First-principles data

the gas-phase dissociative ionization e⁻ + HiPr-amd → (CH3)2CHNC(CH3)NH⁺ (rearranged) + iPr + 2 e⁻, parent molecule: N,N'-diisopropylacetamidine by B2GP-PLYP-D3(BJ)//ωB97X-D3(BJ) (remark: this method's mean absolute error is over its lab check's limit) → thermochemical threshold energy at 0 K 8.97 eV
α-cristobalite SiO2(101) with 4.9 single silanols per nm², reaction O-HfCl3* + H2 → O-HfHCl2* + HCl (co-reactant's ligand exchange; following O-H* + HfCl4 → O-HfCl3* + HCl; the grafted Hf is bonded to one O and one OH of the surface), 1.63 nm² cell by r²SCAN+rVV10 (remark: not checked against measurements) → adsorption energy before reaction (negative if bound) -0.07 eV, reaction energy (from the separated reactants to the separated products) 1.98 eV, reaction energy (from the separated reactants to the adsorbed products, before desorption) 1.54 eV, desorption energy of the gaseous product 0.44 eV
β-Si3N4(0001) with 6.0 OH/nm² and 6.0 NH/nm², reaction O-H* + Ru(EtCp)(dmpd) → O-Ru(dmpd)* + EtCpH (Ru(EtCp)(dmpd) = (2,4-dimethylpentadienyl)(ethylcyclopentadienyl)ruthenium), 1.50 nm² surface unit cell, gas-phase pressure of 10 Pa by transition-state theory on ωB97M-V//r²SCAN+rVV10 (remark: r2SCAN+rVV10 missed its lab check on sticking probabilities; the slab has a lower form; with estimated vibrations) → log10 of the rate constant of the reaction from the adsorbed state in s⁻¹ (250 °C) -6.7
gas-phase ion-pair formation e⁻ + c-C4H7F → C4H7⁺ (SMILES [CH]1CCC1) + F⁻ + e⁻, parent molecule: fluorocyclobutane by PBE0-D3(BJ)//ωB97X-D3(BJ) (remark: not checked against measurements) → thermochemical threshold energy at 0 K 8.58 eV
complex formation equilibrium [In(H2O)6]³⁺ + C4H13N3 ⇄ [In(C4H13N3)(H2O)3]³⁺ + 3 H2O in aqueous medium, ligand, in any protonation state: diethylenetriamine by PBE0-D3(BJ)/SMD//B3LYP-D4 with 12 explicit outer waters (remark: the same calculation in ωB97M-V/SMD missed its lab check; the method's mean absolute error on like measurements is 2.2 log units) → log10 of the binding constant at 25 °C 16.8
hydroxylated wurtzite ZnO(0001) (5.6 bridging OH nm⁻²), reaction OH* + CF3COOH → O2CCF3* + H2O (surface group's replacement), cell cross-section 1.08 nm² parallel to the surface by r²SCAN+rVV10 (remark: not checked against measurements; no saddle was found; the polar slab has an unscreened field; the product isn't quite the equation's) → activation barrier (from the start of the path) 0.00 eV, overall barrier (largest rise from any state to a later one, desorption included) 0.98 eV
gas-phase ion-pair formation e⁻ + SiBr(NMe2)2 → Si(NMe2)2⁺ + Br⁻ + e⁻ by r²SCAN-D4//ωB97X-D3(BJ) (remark: not checked against measurements) → thermochemical threshold energy at 0 K 6.43 eV
O1 Ti6 in P-31c by RPBE//rev-vdW-DF2 (remark: not checked against measurements) → harmonic enthalpy of formation at 298 K (from solid Ti and O2 gas at 1 bar) -0.756 eV/atom